Simulation summary

Calculations on the third intermediate in the aqueous cleavage of the Si-P bond of SiH2(OH)-PH2 (a cluster model of phosphorus-doped silicon) by HF with H3O⁺ (3 further explicit waters, etchant at 1 mol/L, its parts already together, associative path; at this point: adduct) with ωB97M-V/SMD//B3LYP-D4 yield a Si-P Wiberg bond order (bond to the leaving group) of 0.43, an intrinsic atomic orbital charge on the central Si of 1.25 e, an intrinsic atomic orbital charge on the leaving P of 0.23 e and a Si-F Wiberg bond order (new bond) of 0.50.